First-principles data

orthorhombic W2C (space group Pnnm)
functional: DFT-r2SCAN
unscreened Drude ħω_p: 6.34 eV
lowest of the three principal unscreened plasma energies: 5.40 eV
plasmonic FOM (−Re ε/Im ε) at 633 nm: 0.23
fraction of incident sunlight absorbed by an opaque specimen: 36 %
daylight transmittance of a 10 nm film: 24 %
width of the energy range where the principal components of Re ε differ in sign: 0.00 eV

Mg3Ir3Ga2B (space group P-62m)
functional: DFT-r2SCAN
Vzz(Mg): -0.40 ×10²¹ V/m²
Mg quadrupolar asymmetry parameter ηQ: 0.71
magnitude of the Mg quadrupole coupling constant: 1.93 MHz
highest-frequency Mg NQR line: 0.535 MHz
Vzz(Ga): 13.6 ×10²¹ V/m²
Ga quadrupolar asymmetry parameter ηQ: 0.00

tetragonal BaNiPdSn2 (space group I-4m2)
functional: DFT-r2SCAN
barium 5d density of states at the Fermi energy per eV per barium atom: 0.60
nickel 3d density of states at the Fermi energy per eV per nickel atom: 0.84
palladium 4d density of states at the Fermi energy per eV per palladium atom: 0.30
tin 5s density of states at the Fermi energy per eV per tin atom: 0.057
tin 5p density of states at the Fermi energy per eV per tin atom: 0.63

BaAgIn2Pb (space group I4mm)
functional: DFT-r2SCAN
width of the energy range where the principal components of Re ε differ in sign: 0.00 eV
mean imaginary part of the interband dielectric function from 800 to 2500 nm: 29

hexagonal Mg3PdAl3Sn2 (space group P-62m)
functional: DFT-r2SCAN
density of states at the Fermi level with spin-orbit coupling: 0.18 per eV per atom

ZrRuSb (space group F-43m)
functional: DFT-r2SCAN
imaginary dielectric function ε2 (interband only) at 3 eV: 28
imaginary dielectric function ε2 (interband only) at 5 eV: 14

monoclinic La6Au2O (space group P2_1/c)
functional: DFT-r2SCAN
avg. Bader charge (La): 0.95 e
avg. Bader charge (Au): -2.06 e
avg. Bader charge (O): -1.45 e

orthorhombic LaY2Rh (space group Pnma)
functional: DFT-r2SCAN
ρλ figure of merit along the worst transport axis: 40.6 ×10⁻¹⁶ Ω m²
current spin polarization: 5 %

orthorhombic Tl2S3 (space group Cmc2_1)
functional: r2SCAN+rVV10
VB1–VB2 splitting: 0.00 eV

monoclinic FeAsS (space group P2_1/c)
functional: r2SCAN+SOC
spin-orbit-induced spin splitting in the valence band: 0.00 meV
VB spin-splitting coefficient α: 0.00 eV Å
spin-orbit-induced spin splitting in the conduction band: 0.00 meV
conduction-band spin-splitting coefficient α: 0.00 eV Å

rhombohedral K7BaY2B15O30 (space group R32)
functional: DFT-HSE06
computed Eg^dir: 6.21 eV
computed electronic band gap Eg with SOC included: 6.18 eV

orthorhombic HfIrAl (space group Pnma)
functional: DFT-r2SCAN
mean imaginary part of the interband dielectric function from 800 to 2500 nm: 36

rhombohedral ordered Rh2As0.5P0.5 (space group R-3m)
functional: DFT-r2SCAN
reflectivity for light of wavelength 450 nm: 47 %
reflectivity for light of wavelength 550 nm: 49 %
reflectivity for light of wavelength 633 nm: 49 %
reflectivity for light of wavelength 650 nm: 49 %

C14H20Co3N22O10 (space group P-1)
functional: r2SCAN+rVV10
magnetic moment per atom: 0.1 μ_B/atom

Mg3BN3 (space group P63/m)
functional: DFT-r2SCAN
effective mass of electrons: 0.34 m0

YPaGe2O8 (space group I-4m2)
functional: DFT-r2SCAN
closest Ge–O contact distance: 1.75 Å
closest Pa–O contact distance: 2.24 Å
closest Y–O contact distance: 2.27 Å

monoclinic Au2RuCl6 (space group C2/c), 99Ru Mössbauer spectroscopy
functional: r2SCAN+rVV10
isomer shift at Ru nuclei with respect to a metallic Ru absorber: -0.44 mm/s
e²qQ for Ru: 1.03 mm/s
Vzz(Ru): 13.3 ×10²¹ V/m²
Ru quadrupolar asymmetry parameter ηQ: 0.03

NiCu3 (space group P-6m2)
functional: DFT-r2SCAN
electronic density of states at the Fermi level N(EF): 0.45 per eV per atom

rhombohedral Y2Zn15Al2 (space group R-3m)
functional: DFT-r2SCAN
imaginary dielectric function ε2 (interband only) at 0.5 eV: 52
imaginary dielectric function ε2 (interband only) at 0.75 eV: 43
imaginary dielectric function ε2 (interband only) at 1 eV: 42
imaginary dielectric function ε2 (interband only) at 1.25 eV: 38
imaginary dielectric function ε2 (interband only) at 1.5 eV: 39
imaginary dielectric function ε2 (interband only) at 2 eV: 40

hexagonal SrMgAg (space group P-62m)
functional: DFT-r2SCAN
electronic density of states at the Fermi level N(EF): 0.64 per eV per atom

orthorhombic KBa2PaO5 (space group Immm)
functional: DFT-HSE06
computed Eg^dir: 4.65 eV
computed electronic band gap Eg with SOC included: 4.03 eV
computed spin-orbit-corrected direct band-gap energy: 4.33 eV

orthorhombic SrSnO3 (space group Cmcm)
functional: DFT-r2SCAN
closest Sn–O contact distance: 2.05 Å
closest Sr–O contact distance: 2.49 Å

orthorhombic C3H5KN2O5 (space group Pnnm)
functional: r2SCAN+rVV10
effective mass of electrons: 7.10 m0

orthorhombic Mg2RhIrSn4 (space group Amm2)
functional: DFT-r2SCAN
Vzz(Rh): -2.01 ×10²¹ V/m²
Rh quadrupolar asymmetry parameter ηQ: 0.87